HSE06 gives the $\mathrm{Ta_{Hf}}$–$\mathrm{H_{i}}$ pair in hafnium zirconate in Pc, #7 (M$_{tot}$ = 0 μ_B at q = +2, M$_{tot}$ = 1 μ_B at q = +1) (remark: one charge is never the lowest (negative U); the pair isn't bound at some charges; such barriers missed their lab check, and real ones can be far lower) a Marcus-theory energy barrier to electron capture, initial charge +2 of 0.02 eV.